## BaGa5Si3 in Cm
DFT (r2SCAN) results
energy of formation: -0.21 eV per atom

## MgW2MoN6 in #63
DFT (r2SCAN) results
energy of formation: -0.27 eV per atom

## L12 Ni3Pt in Pm-3m
DFT (r2SCAN) results
largest atomic moment: 0.91 μB
magnetisation: 0.70 T
size of the spin polarisation at Fermi level: 76 %
lead of parallel spins over the best other order: 83 meV per magnetic atom
lab value: saturation moment per atom 0.415 μB (Cu3Au type, 0 K, ordered state)

## LiFeAsO4 in C2221
r2SCAN+U results
density: 3.57 g/cm³
energy above competing phases: 44 meV/atom

## Sr2YAlO5 in Pnma
DFT (r2SCAN) results
net moment: 0.00 μB per atom

## NiPd5 in #12, u: 4.5, double counting: fixed, bands: pbesol, kelvin: 600
PBEsol+DMFT at 600 K with U = 4.5 eV and a fixed double counting results
magnetic ions' share of the states at the poorer edge of the gap by DMFT, taken as 0 if there is no gap or a wide band sets it: 0.00 %

## MnAl3N4 in #6
DFT (r2SCAN) results
bulk modulus: 195 GPa

## Fe13Pt3 in Amm2
DFT (r2SCAN) results
shear modulus: 64 GPa
Young's modulus: 173 GPa

## Co4CuC4 in P-3m1
DFT (r2SCAN) results
density: 5.84 g/cm³
energy above competing phases: 193 meV/atom
cohesive energy: 5.72 eV/atom
states at Fermi level: 0.26 per eV per atom

## (112)-oriented Co2(CN2)N surface in #115
DFT (r2SCAN) results
work function: 5.27 eV

## NiO2 in R-3m
r2SCAN+U results
net moment: 0.00 μB per atom

## PdTa2O7 in Pnna
r2SCAN+rVV10 results
volume: 11.4 Å³ per atom

## Ca2Cu2Te3 in #164
DFT (r2SCAN) results
calculated band gap: 0.00 eV

## LaMn3Au2 in #191
DFT (r2SCAN) results
calculated band gap: 0.00 eV

## Ta in Pm-3n
DFT (r2SCAN) results
net moment: 0.00 μB per atom

## (001)-oriented osmium monoboride surface in #109
DFT (r2SCAN) results
surface energy: 2.79 J/m²